First-principles data

- trisilver arsenide (Ag3As) (P6_3/mmc): rSCAN atomic volume 18.9 Å^3/atom
- Hf3S4Se2, sheet, -1.5% biaxial strain in its plane: DFT-PBEsol harmonic average of the effective mass of holes over crystal directions 0.202 m_e
- 2H-stannic sulfide (P-3m1), at 1.5 gigapascals: LAK computed direct gap E_g,dir 2.592 eV [lab value: SnS2 (CdI2 type, P-3m1) at ambient pressure: smallest direct gap 2.88 eV (single crystal, forbidden direct transitions, optical absorption)]
- TiBi2SrO6 (R32): DFT-PBEsol atomic volume 16.1 Å^3/atom
- MgSO (R3m), biaxial ε_∥ = +1.6%, (0001) plane: vdW-DF atomic volume 16.2 Å^3/atom
- NbTiSr2O6 (I4/m): MACE-MPA-0 (machine-learned potential) minimum optical phonon frequency ω_min at the Γ point (imaginary modes negative) -28.66 cm^-1
- Cd5SSe4 (R3m): rSCAN harmonic average of the effective mass of holes over crystal directions 0.253 m_e
- Cd2SeSO8 (Amm2), biaxial ε_∥ = -0.8%, (001) plane: PBE+D3(BJ) effective mass of electrons 0.41 m_e